Calculated properties

[WC] orthorhombic MoPtSe₄ in No. 65: calculated energy band gap = 0.0 eV